| Crystal | Symmetry | Functional | Magnetization M [μB/atom] |
|---|---|---|---|
| ZnAl2GeN4 | I-4 | r²SCAN+rVV10 | 0.00 |
| Ca2Tl2N | P-3m1 | r²SCAN+rVV10 | 0.00 |
| sodium tetratungstate | C2 | r2SCAN meta-GGA | 0.00 |
| SnI2Cl4 | C222 | DFT (PBE) | 0.00 |
| MgRhIr2 | Imm2 | r2SCAN meta-GGA | 0.00 |
| PbTiF6 | F-43m | r2SCAN meta-GGA | 0.00 |
| K4Ge2SiTe6 | P21 | r2SCAN meta-GGA | 0.00 |
| Li4H | P-3m1 | r²SCAN+rVV10 | 0.00 |
| Mg2Si | Fm-3m | HSE06 hybrid DFT | 0.00 |
| BaSnTeS | P4mm | r²SCAN+rVV10 | 0.00 |
| NaIn2 | P63/mmc | r2SCAN meta-GGA | 0.00 |
| RbSrVO4 | Cmcm | r2SCAN meta-GGA | 0.00 |